When AuIn2 (C1) evaluated at 0.8 on the In-richness scale is calculated with DFT-PBE, the work function spread is 16 meV and the average surface stress is 0.524 N/m.